compound	system	theory	remark	minimum intra-cluster W-W bond length [Å]	d_min to surface O [Å]	sum of the Bader charges of the cluster atoms [e]	total Hirshfeld spin moment of the cluster [μB]	E_adh (vs. isolated cluster at its as-adsorbed geometry, positive if bound) [eV]
W_5 cluster on the hydroxylated (-111) surface of monoclinic HfO2 with 2.3 nm⁻² terminal OH and 2.3 nm⁻² bridging OH	lowest flat-lying form	r²SCAN+rVV10	the flat form isn't level	2.29	2.09	0.96	1.7	8.07